[DFT-r2SCAN] BaHg₁₂Cd₁₁O₂₄ (space group C2/m), (332̄) surface plane: ionization energy = 5.2 eV
[r²SCAN+rVV10] SiC6As2H18Cl4 (space group P21/c), (100) surface: ionization energy = 6.3 eV
[DFT-r2SCAN] YSb3O9 (space group P21/m), (10-2) surface: ionization energy = 6.7 eV
[DFT-r2SCAN] scheelite-type BiAsO₄, (101) surface plane: ionization energy = 6.6 eV
[r²SCAN+U+rVV10] MoCl₃ (space group P3̄1c), (0001) surface plane: ionization energy = 7.5 eV
[DFT-r2SCAN] Ba₃FeN₃ (space group P6₃/m), (101̄1) surface plane: ionization energy = 2.1 eV
[DFT-r2SCAN] Rb₂Mo₃O₁₀ (space group C2/c), (110) surface plane: ionization energy = 7.1 eV
[r²SCAN+rVV10] Zn5Te4Se (space group P3m1), (11-20) surface: ionization energy = 5.5 eV